DFT results

According to transition-state theory on ωB97M-V//r2SCAN+rVV10, the reaction SiCl2(g) + H* → SiHCl2* (insertion in a surface bond) at a surface Si atom on H-covered Si(110) (lateral cell area of 1.25 nm²) (remark: not checked against measurements) has a log rate (base 10, s⁻¹ per free site) with the gas at 1 Torr as the initial state, at 400 °C of -2.3, a log rate (base 10, s⁻¹ per free site) with the gas at 1 Torr as the initial state, at 600 °C of -1.4, a log rate (base 10, s⁻¹ per free site) with the gas at 1 Torr as the initial state, at 800 °C of -0.8, a log rate (base 10, s⁻¹ per free site) with the gas at 1 Torr as the initial state, at 1000 °C of -0.3, a log₁₀ of the first-order rate constant for reaction from the adsorbed state, in s⁻¹, at 400 °C of 6.3 and a log₁₀ of the first-order rate constant for reaction from the adsorbed state, in s⁻¹, at 600 °C of 7.7.

According to transition-state theory on r2SCAN+rVV10, the etch step (*O)3Si(OH) + HF(g) → (*O)2SiF(OH) + *OH (HF breaking the Si-O back bond, with a neighbouring group of the surface as the proton's relay) on amorphous SiO2 with 1.4 × 10¹⁴ free OH groups/cm² (initial d(Si-O) = 1.62, 1.64, 1.64, 1.66 Å at the reacting Si, 1.64 Å bond broken, cell area 1.45 nm²) (remark: this method missed its lab check on barriers; one patch of a glass that a learned potential made; one site of one small amorphous model; other bonds change too; the surface is metastable, as it has a lower form) has a log10 of the rate of passage through the TS in s⁻¹ per free site from the gas-phase reactant at 1 Torr and 25 °C of -12.9, a log10 of the rate of passage through the TS in s⁻¹ per free site from the gas-phase reactant at 1 Torr and 250 °C of -6.4, a log10 of the rate of passage through the TS in s⁻¹ per free site from the gas-phase reactant at 1 Torr and 600 °C of -3.0, a base-10 logarithm of the first-order rate constant in s⁻¹ for reaction of the adsorbed reactant at 25 °C of -10.7, a base-10 logarithm of the first-order rate constant in s⁻¹ for reaction of the adsorbed reactant at 250 °C of -1.1 and a base-10 logarithm of the first-order rate constant in s⁻¹ for reaction of the adsorbed reactant at 600 °C of 3.9.